First-principles data

Compound & Symmetry & Case & Theory & Remark & Formation energy [eV] \\
\hline
SrPbTeO6 & P312 & neutral Pb interstitial, 27-atom cell, from the pure elements & AM05 & doubtful: it includes the strain energy of another functional's geometry & 0.7 \\
La2Pd4Ga3Si & #21 & neutral V_Pd center (site 3 of 3), supercell size: 30 atoms, reference: pure elements & DFT (r2SCAN) & - & 2.1 \\
MgLaZn2In & #119 & neutral Mg_Zn center, supercell size: 25 atoms, reference: pure elements & r²SCAN+SOC & doubtful: it includes the strain energy of another functional's geometry & 0.8 \\
Ru2Co3NiAl6 & #47 & neutral Al_Co center (site 1 of 2), supercell size: 24 atoms, reference: pure elements & BEEF-vdW & doubtful: it includes the strain energy of another functional's geometry & 1.5 \\
CsKS & #129 & neutral V_K center, supercell size: 24 atoms, reference: pure elements & MACE-MPA-0 (machine-learned potential) & - & 1.4 \\
Ba2Pt4NiGe3 & P-4m2 & neutral Pt vacancy (site 2 of 3), 30-atom cell, from the pure elements & r²SCAN+SOC & doubtful: it includes the strain energy of another functional's geometry & 1.0 \\
RbLiPbCl6 & #149 & neutral Kr_i center, supercell size: 27 atoms, reference: pure elements & revTPSS & doubtful: it includes the strain energy of another functional's geometry & 0.7 \\
BaLaCuS2Se & #63 & neutral V_Ba center, supercell size: 36 atoms, reference: pure elements & DFT-PBEsol & doubtful & 6.0 \\
FeZn2Al6 & #189 & neutral V_Zn center, supercell size: 27 atoms, reference: pure elements & DFT (LDA) & doubtful: it includes the strain energy of another functional's geometry & 1.2 \\
KLaTi2O6 & #12 & neutral V_O center (2-fold site), supercell size: 30 atoms, reference: pure elements & DFT-PBEsol & - & 5.9 \\
In3Al2N5 & #119 & neutral V_Al center, supercell size: 50 atoms, reference: pure elements & PET-OMat-S (machine-learned potential) & - & 8.5 \\
Rb2KAu3Bi2 & #166 & neutral V_Au center, supercell size: 32 atoms, reference: pure elements & MACE-MPA-0+D3(BJ) (machine-learned potential) & - & 0.5 \\
TaSnS3Se & #156 & neutral V_S center (site 1 of 3), supercell size: 24 atoms, reference: pure elements & rVV10 & - & 3.0 \\
Au7Ag2 & #162 & neutral V_Au center (next to 2 Ag and 10 Au), 27-atom cell, Au-rich growth conditions & r²SCAN+SOC & doubtful: it includes the strain energy of another functional's geometry & 0.6 \\
Ba4Zn4N & #139 & neutral V_N center, supercell size: 36 atoms, reference: pure elements & OFR2 & doubtful: it includes the strain energy of another functional's geometry & 1.4 \\
TaWV2S8 & P3m1 & neutral S vacancy (site 6 of 8), 36-atom cell, from the pure elements & PET-OMat-S (machine-learned potential) & doubtful: it includes the strain energy of another functional's geometry & 1.4 \\
La4Cu3S4O4 & #42 & neutral V_Cu center (site 1 of 2), supercell size: 30 atoms, reference: pure elements & MACE-MPA-0 (machine-learned potential) & - & 0.9 \\
AsTe2 & #4 & neutral V_As center (site 1 of 2), 36-atom cell, As-rich growth conditions & r²SCAN+D3(BJ) & - & 1.2 \\
La2Rh4GaSn3 & #115 & neutral V_Sn center (5-fold site), supercell size: 30 atoms, reference: pure elements & hybrid DFT (HSE06) & doubtful: it includes the strain energy of another functional's geometry & 3.1 \\
Ti6WIr5 & #65 & neutral V_Ir center (site 2 of 3), supercell size: 36 atoms, reference: pure elements & vdW-DF2 & doubtful: it includes the strain energy of another functional's geometry & 1.5 \\
RbFeGaF6 & #149 & neutral O_i center, supercell size: 27 atoms, reference: pure elements & BLYP & doubtful: it includes the strain energy of another functional's geometry & -1.2 \\
NbMo7 & R-3m & neutral Mo vacancy (site 3 of 3), 32-atom cell, Mo-rich & PET-MAD-S 1.6 (machine-learned potential) & - & 3.0 \\
Ga4Al4As7Sb & Cm & neutral As vacancy (site 1 of 7), 32-atom cell, from the pure elements & MACE-MPA-0 (machine-learned potential) & - & 2.9 \\
Sr2MgZnBi4 & #5 & neutral V_Mg center, supercell size: 32 atoms, reference: pure elements & PET-OMat-S+D3(BJ) (machine-learned potential) & - & 0.9 \\